Computed values

rev-vdW-DF2 predicts that CH3CH(CH2)OH/Mo(110) has a shortest C-Mo distance (adsorbate C, surface Mo) of 2.31 Å, a shortest H-Mo distance (adsorbate H, surface Mo) of 2.12 Å, a shortest O-Mo distance (adsorbate O, surface Mo) of 2.32 Å, a longest C–C bond in the adsorbed species of 1.52 Å and a C-O bond length of the adsorbed species of 1.52 Å.